According to GGA-PBEsol, Sc2B (space group R-3m, no. 166) (at the lattice parameters of Y2B) (remark: without LO-TO splitting) has a highest phonon wavenumber at q = 0 (without LO–TO splitting) of 468 cm⁻¹.
At the r²SCAN level, ordered CuHgScTe0.5S2.5 (space group P1, no. 1) (remark: without LO-TO splitting) shows a highest phonon wavenumber at q = 0 (without LO–TO splitting) of 355 cm⁻¹.
According to PET-OMat-S (machine-learned potential), CoMn8 (space group I4/mmm) (remark: not the ground state; without LO-TO splitting) has a highest phonon wavenumber at q = 0 (without LO–TO splitting) of 259 cm⁻¹.
According to HSE, antiperovskite InSc3N (space group Pm-3m, no. 221) (-3% strain along the [111] axis, no transverse cell relaxation) (remark: without LO-TO splitting) has a highest phonon wavenumber at q = 0 (without LO–TO splitting) of 508 cm⁻¹.